Calculated properties

Q: What does GGA-PBEsol give for ZrHfGe2Sb2 in P4mm, tetragonal?
A: The min. optical phonon freq. at Γ (imag. as negative) is 96.42 cm^-1, the phonon resistivity ρ_ph perpendicular to c at T = 300 K is 14.57 micro-ohm cm, the c-axis electron-phonon resistivity at 300 K is 57.74 micro-ohm cm, the λ is 0.314 and the 300 K electron mean free path is 10.18 nm.

Task: estimate the r²SCAN result for Cu2In4SbPSe4 in C222, orthorhombic.
Answer: V/N 26 A^3/atom

Q: What does TASK give for CaBeGe in F-43m, cubic?
A: The harmonic average of the effective mass of holes over crystal directions is 0.371 m_e.

Task: estimate the MACE-MPA-0 (machine-learned potential) result for YCd2SbO6 in R3, rhombohedral.
Answer: min. optical phonon freq. at Γ (imag. as negative) 80.29 cm^-1

Q: What does HSE give for BaSrSe2O6 in R-3?
A: The lattice constant a is 5.858 angstrom, the unit-cell parameter c is 18.31 angstrom, the D_calc is 4.384 g cm⁻³ and the avg. NN distance r_NN is 1.888 angstrom.

Task: estimate the PET-MAD-S 1.6 (machine-learned potential) result for CdZn3Se3Te in R3m, rhombohedral (remark: without LO-TO splitting).
Answer: highest optical phonon frequency at Γ 232 cm^-1

Task: estimate the HSE result for Sn8GeSi in I-4.
Answer: N(E) within ~0.2 eV of E_F 0.009 states/eV per atom

Task: estimate the GGA-PBEsol result for Ca4AsPO in I4mm.
Answer: theoretical E_g (direct) 1.358 eV

Q: What does AK13 give for Ca2Ge2PAs3 in C2, monoclinic?
A: The harmonic average of the effective mass of holes over crystal directions is 0.462 m_e.

Task: estimate the PET-OMat-S (machine-learned potential) result for LiNi7 in Fm-3m, cubic.
Answer: formation energy from the elements 0.0 eV per atom

Q: What does optB86b-vdW give for TiPtAl5 in P4/mmm?
A: The N(E) within ~0.2 eV of E_F is 0.494 states/eV per atom.

Q: What does GGA-PBEsol give for KAuBr2 in P63/mmc, hexagonal?
A: The theoretical E_g is 3.2 eV.

Q: What does GGA-PBEsol give for TaNb2P3 in I41md, tetragonal?
A: The V/N is 16 A^3/atom.

Task: estimate the optPBE-vdW result for SrSbAsO6 in P312, trigonal.
Answer: effective mass of electrons 0.43 m_e

Q: What does LAK give for ZnNbPt2 in P4/mmm, tetragonal?
A: The formation energy from the elements is -0.7 eV per atom.

Q: What does DFT-LDA give for CaRuIrSi2 in I-4m2, tetragonal?
A: The theoretical E_g is 0.0 eV.

Q: What does HSE give for LaNi in C2/m?
A: The theoretical E_g is 0.0 eV.
Experiment gives LaNi (Cmcm) a band gap of 0 eV (a metal, no gap).

Task: estimate the MACE-MPA-0 (machine-learned potential) result for Rb2CdZrO4 in I-4, tetragonal.
Answer: formation energy from the elements -2.2 eV per atom

Q: What does r2SCAN+rVV10 give for WHf3S8 in P-6m2, hexagonal?
A: The formation energy from the elements is -1.4 eV per atom.

Task: estimate the r2SCAN+SOC result for SrLaAg2Ga2 in P-3m1, trigonal.
Answer: formation energy from the elements -0.4 eV per atom

Q: What does PET-MAD-S 1.6 (machine-learned potential) give for TiIrZn2 in F-43m?
A: The elastic modulus C11 is 151.9 GPa, the elastic modulus C12 is 155.4 GPa and the elastic modulus C44 is 70.32 GPa.

Task: estimate the PBEsol on HSE06 bands + spin-orbit coupling result for GaBNP in P3m1, trigonal.
Answer: isotropically averaged electron mobility μ_e at 300 K 1074 cm2/V·s, electron mobility perpendicular to the c axis at 300 K 930.6 cm2/V·s, electron mobility (∥ c, 300 K) 1360 cm2/V·s, average in-plane electron mobility at 300 K (strain plane) 1145 cm2/V·s, electron drift mobility at 300 K, perpendicular to the strain plane 930.6 cm2/V·s and directionally averaged hole mobility at 300 K 211.4 cm2/V·s

Task: estimate the GGA-PBEsol result for La6Cu3Ni in Amm2, orthorhombic.
Answer: formation energy from the elements -0.1 eV per atom

Task: estimate the GGA-PBEsol result for CaAgSbO4 in I-4, tetragonal (in the unit cell of CaAgAsO4) (remark: without LO-TO splitting).
Answer: highest optical phonon frequency at Γ 720 cm^-1